{"compound": "sodium tungsten phosphide (Na6WP4)", "space_group": "P63mc", "system": "at T = 600 K", "method": "DFT-r2SCAN", "third- to second-order force ratio F_3/F_2 in percent at classical thermal displacements": 30, "four-phonon share of heat-carrying phonon scattering in per cent": 11, "percentage contribution of tunneling to thermal conductivity": 25}
{"compound": "FeSi4P4", "space_group": "P1", "system": "at 600 K", "method": "DFT-r2SCAN", "third- to second-order force ratio F_3/F_2 in percent at classical thermal displacements": 18, "four-phonon share of heat-carrying phonon scattering in per cent": 6, "percentage contribution of tunneling to thermal conductivity": 1}
{"compound": "samarium chromium sulfide (SmCrS3)", "space_group": "Pnma", "system": "at T = 300 K", "method": "DFT-r2SCAN", "third- to second-order force ratio F_3/F_2 in percent at classical thermal displacements": 15, "four-phonon share of heat-carrying phonon scattering in per cent": 5, "percentage contribution of tunneling to thermal conductivity": 5}
{"compound": "Cs1 Gd1 O12 P4", "space_group": "P21/c", "system": "at T = 600 K", "method": "DFT-r2SCAN", "third- to second-order force ratio F_3/F_2 in percent at classical thermal displacements": 19, "four-phonon share of heat-carrying phonon scattering in per cent": 28, "percentage contribution of tunneling to thermal conductivity": 57}
{"compound": "calcium zirconium tin oxide (Ca2ZrSnO6)", "space_group": "R3", "system": "at T = 300 K", "method": "DFT-r2SCAN", "third- to second-order force ratio F_3/F_2 in percent at classical thermal displacements": 15, "four-phonon share of heat-carrying phonon scattering in per cent": 5, "percentage contribution of tunneling to thermal conductivity": 6}
{"compound": "AlSiSe", "space_group": "R-3m", "system": "at 300 K", "method": "r2SCAN+rVV10", "third- to second-order force ratio F_3/F_2 in percent at classical thermal displacements": 16, "four-phonon share of heat-carrying phonon scattering in per cent": 7, "percentage contribution of tunneling to thermal conductivity": 0.00}
{"compound": "Cl1 Pr1 Te1", "space_group": "P4/nmm", "system": "at T = 600 K", "method": "r2SCAN+rVV10", "third- to second-order force ratio F_3/F_2 in percent at classical thermal displacements": 23, "four-phonon share of heat-carrying phonon scattering in per cent": 14, "percentage contribution of tunneling to thermal conductivity": 7}
{"compound": "iron indium tin oxide (Fe2InSnO6)", "space_group": "P1", "system": "at T = 600 K", "method": "r2SCAN+U", "third- to second-order force ratio F_3/F_2 in percent at classical thermal displacements": 23, "four-phonon share of heat-carrying phonon scattering in per cent": 8, "percentage contribution of tunneling to thermal conductivity": 15}
{"compound": "magnesium zinc oxide (MgZn7O8)", "space_group": "Cm", "system": "at T = 300 K", "method": "DFT-r2SCAN", "third- to second-order force ratio F_3/F_2 in percent at classical thermal displacements": 21, "four-phonon share of heat-carrying phonon scattering in per cent": 10}
{"compound": "In1 Se1 Te2", "space_group": "P21/m", "system": "at T = 300 K", "method": "r2SCAN+rVV10", "third- to second-order force ratio F_3/F_2 in percent at classical thermal displacements": 20, "four-phonon share of heat-carrying phonon scattering in per cent": 12, "percentage contribution of tunneling to thermal conductivity": 8}
{"compound": "rubidium zinc oxide (Rb2Zn3O4)", "space_group": "C2/c", "system": "at T = 300 K", "method": "DFT-r2SCAN", "third- to second-order force ratio F_3/F_2 in percent at classical thermal displacements": 23, "four-phonon share of heat-carrying phonon scattering in per cent": 8, "percentage contribution of tunneling to thermal conductivity": 12}
{"compound": "titanium oxide (Ti6O)", "space_group": "P-31m", "system": "at T = 300 K", "method": "DFT-r2SCAN", "third- to second-order force ratio F_3/F_2 in percent at classical thermal displacements": 15, "four-phonon share of heat-carrying phonon scattering in per cent": 3, "percentage contribution of tunneling to thermal conductivity": 1}
{"compound": "yttrium chromium sulfide (Y3CrS6)", "space_group": "Pnnm", "system": "at T = 600 K", "method": "DFT-r2SCAN", "third- to second-order force ratio F_3/F_2 in percent at classical thermal displacements": 21, "four-phonon share of heat-carrying phonon scattering in per cent": 12, "percentage contribution of tunneling to thermal conductivity": 27}
{"compound": "Y3MnO6", "space_group": "Cmc21", "system": "at 600 K", "method": "r2SCAN+U", "third- to second-order force ratio F_3/F_2 in percent at classical thermal displacements": 21, "four-phonon share of heat-carrying phonon scattering in per cent": 18, "percentage contribution of tunneling to thermal conductivity": 38}
{"compound": "magnesium zinc fluoride (MgZn2F6)", "space_group": "P42/mnm", "system": "at T = 300 K", "method": "DFT-r2SCAN", "third- to second-order force ratio F_3/F_2 in percent at classical thermal displacements": 22, "four-phonon share of heat-carrying phonon scattering in per cent": 9, "percentage contribution of tunneling to thermal conductivity": 9}
{"compound": "lanthanum vanadium oxide (LaVO4)", "space_group": "P4/nbm", "system": "at T = 300 K", "method": "DFT-r2SCAN", "third- to second-order force ratio F_3/F_2 in percent at classical thermal displacements": 15, "four-phonon share of heat-carrying phonon scattering in per cent": 4, "percentage contribution of tunneling to thermal conductivity": 6}
{"compound": "rutile MgF2", "space_group": "P42/mnm", "system": "at 600 K", "method": "DFT-r2SCAN", "third- to second-order force ratio F_3/F_2 in percent at classical thermal displacements": 25, "four-phonon share of heat-carrying phonon scattering in per cent": 16, "percentage contribution of tunneling to thermal conductivity": 6}
{"compound": "orthorhombic Sr2Si", "system": "at T = 600 K", "method": "DFT-r2SCAN", "third- to second-order force ratio F_3/F_2 in percent at classical thermal displacements": 26, "four-phonon share of heat-carrying phonon scattering in per cent": 16, "percentage contribution of tunneling to thermal conductivity": 22}
{"compound": "Se3 Te1 Zn4", "space_group": "P-43m", "system": "at T = 300 K", "method": "r2SCAN+rVV10", "third- to second-order force ratio F_3/F_2 in percent at classical thermal displacements": 22, "four-phonon share of heat-carrying phonon scattering in per cent": 17, "percentage contribution of tunneling to thermal conductivity": 2}
{"compound": "bismuth aluminum rhodium oxide (BiAlRhO6)", "space_group": "P-31c", "system": "at T = 600 K", "method": "DFT-r2SCAN", "third- to second-order force ratio F_3/F_2 in percent at classical thermal displacements": 20, "four-phonon share of heat-carrying phonon scattering in per cent": 6, "percentage contribution of tunneling to thermal conductivity": 8}
{"compound": "B1 Ga1 O4 Sn1", "space_group": "Pnma", "system": "at T = 300 K", "method": "DFT-r2SCAN", "third- to second-order force ratio F_3/F_2 in percent at classical thermal displacements": 13, "four-phonon share of heat-carrying phonon scattering in per cent": 5, "percentage contribution of tunneling to thermal conductivity": 5}
{"compound": "La2Zr2O7", "space_group": "C2/m", "system": "at 300 K", "method": "DFT-r2SCAN", "third- to second-order force ratio F_3/F_2 in percent at classical thermal displacements": 15, "four-phonon share of heat-carrying phonon scattering in per cent": 9, "percentage contribution of tunneling to thermal conductivity": 6}
{"compound": "orthorhombic NaTaO3", "space_group": "Pnma", "system": "at 600 K", "method": "DFT-r2SCAN", "third- to second-order force ratio F_3/F_2 in percent at classical thermal displacements": 20, "four-phonon share of heat-carrying phonon scattering in per cent": 23, "percentage contribution of tunneling to thermal conductivity": 37}
{"compound": "Cs1 S4 Si1 Tm1", "space_group": "P212121", "system": "at T = 600 K", "method": "r2SCAN+rVV10", "third- to second-order force ratio F_3/F_2 in percent at classical thermal displacements": 24, "four-phonon share of heat-carrying phonon scattering in per cent": 18, "percentage contribution of tunneling to thermal conductivity": 27}
{"compound": "magnesium cobalt oxide (MgCoO2)", "space_group": "P21/m", "system": "at T = 300 K", "method": "r2SCAN+U", "third- to second-order force ratio F_3/F_2 in percent at classical thermal displacements": 15, "four-phonon share of heat-carrying phonon scattering in per cent": 5}
{"compound": "Cd3 Se4 Te1 Zn2", "space_group": "Imm2", "system": "at T = 300 K", "method": "r2SCAN+rVV10", "third- to second-order force ratio F_3/F_2 in percent at classical thermal displacements": 22, "four-phonon share of heat-carrying phonon scattering in per cent": 18, "percentage contribution of tunneling to thermal conductivity": 5}
{"compound": "Al2 Ba1 S2 Se2", "space_group": "Cccm", "system": "at T = 300 K", "method": "r2SCAN+rVV10", "third- to second-order force ratio F_3/F_2 in percent at classical thermal displacements": 17, "four-phonon share of heat-carrying phonon scattering in per cent": 7, "percentage contribution of tunneling to thermal conductivity": 4}
{"compound": "silver aluminum telluride (Ag2AlTe3)", "space_group": "Cc", "system": "at T = 300 K", "method": "r2SCAN+rVV10", "third- to second-order force ratio F_3/F_2 in percent at classical thermal displacements": 26, "four-phonon share of heat-carrying phonon scattering in per cent": 27}
{"compound": "Ge1 Ir1 Se1", "space_group": "P21", "system": "at T = 600 K", "method": "DFT-r2SCAN", "third- to second-order force ratio F_3/F_2 in percent at classical thermal displacements": 18, "four-phonon share of heat-carrying phonon scattering in per cent": 4, "percentage contribution of tunneling to thermal conductivity": 1}
{"compound": "hafnium germanide (Hf5Ge3)", "space_group": "P63/mcm", "system": "at T = 300 K", "method": "DFT-r2SCAN", "third- to second-order force ratio F_3/F_2 in percent at classical thermal displacements": 12, "four-phonon share of heat-carrying phonon scattering in per cent": 4, "percentage contribution of tunneling to thermal conductivity": 2}
{"compound": "δ′-NbN", "space_group": "P63/mmc", "system": "at 600 K", "method": "DFT-r2SCAN", "third- to second-order force ratio F_3/F_2 in percent at classical thermal displacements": 15, "four-phonon share of heat-carrying phonon scattering in per cent": 13, "percentage contribution of tunneling to thermal conductivity": 0.00}
{"compound": "CaMn2Bi2", "space_group": "P21/m", "system": "at 300 K", "method": "DFT-r2SCAN", "third- to second-order force ratio F_3/F_2 in percent at classical thermal displacements": 24, "four-phonon share of heat-carrying phonon scattering in per cent": 18, "percentage contribution of tunneling to thermal conductivity": 9}